First-principles data

Q: What does r2SCAN give for Fe3Ir4Al in P4/mmm?
A: The largest atomic moment is 3.45 μB, the magnetisation is 0.53 T, the size of the spin polarisation at Fermi level is 4 % and the lead of parallel spins over the best other order is -91 meV per magnetic atom.

Q: What does HSE06 give for CsLiMoP2 in I-4m2?
A: The largest atomic moment is 1.09 μB, the magnetisation is 0.14 T and the lead of parallel spins over the best other order is 8 meV per magnetic atom.